Calculations on an O atom (bonded to 1 In, 1 Ga and 1 Zn; to 1 In, 1 Ga and 2 Zn without the defect; 3.13 Å from the defect) at interstitial H (charge -1; as a hydroxyl; nearest metals Zn at 2.5 Å, Ga at 2.6 Å, Zn at 2.6 Å, Ga at 2.8 Å and In at 2.8 Å) in InGaZnO4 quenched into the amorphous state at 270 K ps⁻¹ with DFT-r2SCAN (remark: such values missed their lab check; a learned potential made the glass; it may ionize in a larger cell; metals trap two of the electrons, and in HSE06 such forms are almost never as stable as charge +1) yield a quadrupole coupling C_Q of ¹⁷O of 4.39 MHz and a field-gradient asymmetry η of 0.46.